Simulation summary

harmonic transition-state theory on optB88-vdW//rev-vdW-DF2 gives the surface reaction Mo(C6H6)2_ads → Mo(C6H6)_ads + C6H6_ads on Mo(321) with an O precoverage of 10.8 × 10¹⁴ atoms/cm² (1.67 nm² cell) (remark: the same calculation in rev-vdW-DF2 missed its lab check on clean surfaces' barriers; the barrier may be far too high, as the top wasn't joined to the reactant; no saddle, as the path falls straight to the products; may be too fast, as any rise to the separated fragments isn't counted) a log10 of the reactive uptake coefficient at 300 °C, excluding site blocking by the layer of -9.5.

harmonic transition-state theory on rev-vdW-DF2 predicts that the reaction BH2OC(CH3)(CHC(CH3)(O))* → acac* + BH2* on Ir(100) (acac: acetylacetonate) (remark: this method missed its lab check on barriers; the barrier may be far too high, as the path may not begin at the reactant's lowest pose; a reactant or product has no intact minimum; further bonds break past the saddle) has a log10 of the reaction probability per incident gas molecule at 300 °C of 0.0.

harmonic transition-state theory on RPBE//rev-vdW-DF2 predicts that the reaction Rh(acac)(CO)2* → Rh(CO)2* + acac* on Rh(111) precovered with 15.9 Zn per nm² (1.57 nm² cell, acac: acetylacetonate) (remark: the saddle is mainly another motion than the bond's breaking; may be too fast, as any rise to the separated fragments isn't counted) has a log10 of the reaction probability per incident gas molecule at 300 °C of -13.4.